Within transition-state theory on ωB97M-V//r2SCAN+rVV10, the reaction Hf(NMe2)4 → HfC8H24N4(H)* (in which the surface's O-H bond parts, with what it took from the surface in brackets; Hf(NMe2)4 = tetrakis(dimethylamido)hafnium) at a full inhibitor layer of isopropanol (bound by iPrOH + OH* → C3H7O* + H2O; 5.0 per nm²) on a-HfO2 slab with 6.7 surface OH per nm² (10 Pa gas pressure, 1.19 nm² cell) (remark: not checked against measurements; one patch of a glass that a learned potential made; with estimated vibrations) is found to have an Arrhenius parameter Ea for the rate constant from the adsorbed state at 250 °C of 2.07 eV, a log10 of the rate constant from the adsorbed state in s⁻¹ at 250 °C of -10.0 and a log10 of the forward turnover frequency in s⁻¹ at 250 °C, neglecting the reverse reaction of -17.9.